Computed values

uncovered W(110) vs. NH₂/NH-terminated amorphous Si₃N₄ (4.3 and 4.3 per nm² respectively), initial uptake of dichlorobis(cyclopentadienyl)hafnium after the inhibitor acetylacetone (enol) (100 Pa; a layer with a one-molecule gap in each cell wherever it stays), precursor supplied at 10 Pa by transition-state theory on r2SCAN+rVV10 (no better than guessing on published processes) (remark: this method missed its lab check on sticking probabilities; first steps on ideal surfaces, not a film's selectivity; one patch of a glass that a learned potential made; the reference surface relaxed to a lower form; the slab has a lower form; this approach missed its lab check on selectivity; uptake on W(110) may be too high) => log10 of the uptake rate on W(110) over that on Si3N4 (150 °C) 8.2, log10 of the uptake rate on W(110) over that on Si3N4 (250 °C) 7.2